Simulation summary

Task: estimate the r2SCAN result for BaMgAg2Te2F2 in P4mm (remark: doubtful).
Answer: relative permittivity εr (electronic contribution, averaged over directions) 7.107 and static refractive index n(0) averaged over directions 2.666